Q: What does GGA-PBEsol give for trigonal TaHfN (space group P3m1) (on the lattice of HfZrN)?
A: The ρ(300 K) is 34.2 μΩ-cm.

Task: estimate the r²SCAN result for tetragonal SnPb<sub>2</sub>CaTe<sub>4</sub> (space group P4/mmm) (+2.4% biaxial strain in the (001) plane, other dimensions held) (remark: without LO-TO splitting).
Answer: ω<sub>max</sub>(Γ) 150 1/cm